Crystal & Symmetry & Case & Method & Calculated smallest direct gap [eV] \\
\hline
monoclinic TiHfS₄ & C2/c, monoclinic & on the lattice of HfZrS4 & LDA & 0.599 \\